gas-phase dissociative ionization e⁻ + NsBu2 → CH3CH2CHNCH(CH3)CH2CH3⁺ + CH3 + 2 e⁻, parent molecule: di-sec-butylaminyl radical | ωB97M-V//ωB97X-D3(BJ) (remark: not checked against measurements) | thermodynamic energy threshold E_thr at 0 K 9.17 eV
interstitial O in amorphous Ga-Zn-O with an Ga/Zn atomic ratio of 2/1, at a site where it rests at charge 0 as a peroxide ion, with O bonded to Ga at 1.89 Å, Zn at 2.22 Å, and O bonded to Ga at 1.86 Å, Zn at 2.05 Å | HSE06 (remark: a learned potential made the glass; not checked against measurements, and a related check on crystals missed; a single hole may be bound too weakly; one site in one model) | correlation energy U -0.63 eV
CCHCCHO/Ru(10-11) | rev-vdW-DF2 | net Bader charge of the adsorbate -1.12 e | ΔΦ_ads at an area of 0.93 nm² per adsorbate -0.43 eV | highest harmonic vibrational frequency of the adsorbate 3001 cm-1
individual Ti atom on a free-standing 1H-WS2 membrane with a single-atom W vacancy, where it lands | r2SCAN+rVV10 (remark: this method missed its lab check) | distance from the sheet's mid-plane 0.00 Å
low-density a-InGaZnO4 (ρ = 5.24 g/cm³), Ga atom (neighbours O at 1.82, 1.85 and 1.86 Å; nearest metal Zn at 3.05 Å; 3.14 Å from the defect) with the most spin in its sphere at an O vacancy (charge +1; the missing O was bonded to 2 In and 1 Ga; nearest metals In at 2.4 Å, In at 2.5 Å, Ga at 3.1 Å, Ga at 3.1 Å and In at 3.5 Å) | HSE06 on r2SCAN geometries (remark: not checked against measurements; a learned potential made the glass; this method's Ga and In couplings were 30 to 70% too small in two measured radicals; the isotropic part lacks core polarization; this form is never the stable one in HSE06) | isotropic hyperfine parameter for ⁶⁹Ga 1997 MHz | smallest-magnitude principal component of the ⁶⁹Ga HFC tensor 1924 MHz | principal ⁶⁹Ga hyperfine coupling constant of intermediate magnitude 1927 MHz | ⁶⁹Ga hyperfine tensor eigenvalue of greatest magnitude 2139 MHz
gaseous MoCl6, name: molybdenum hexachloride | ωB97X-D3(BJ) | zero-point energy EZP 0.220 eV | lowest harmonic vibrational wavenumber 46 cm-1 | highest harmonic vibrational frequency 426 cm-1
gaseous YH(OEt)2, name: diethoxohydridoyttrium | binary-encounter-Bethe (BEB) theory on Hartree-Fock orbitals with an ωB97M-V threshold (remark: not checked against measurements; Hartree-Fock's electronic state may differ from DFT's) | kiz (Maxwellian, Te = 2 eV) 5.1e-16 m³/s | kiz (Maxwellian, Te = 3 eV) 3.8e-15 m³/s | kiz (Maxwellian, Te = 5 eV) 2.4e-14 m³/s | kiz (Maxwellian, Te = 10 eV) 1.2e-13 m³/s
AlN(0001), with three F for every four top Al atoms, etch step *AlF2 + HF(g) → *AlF2-F + H (on 1 N) (HF splitting its H-F bond), 1.00 nm² cell | rev-vdW-DF2//r2SCAN+rVV10 (remark: not checked against measurements; other bonds change too; the polar slab has an unscreened field; the product isn't quite the equation's) | back-reaction barrier 0.70 eV